First-principles data

r2SCAN meta-GGA predicts that trigonal YInSn (#156) has a cell volume per atom of 27.4 Å^3/atom.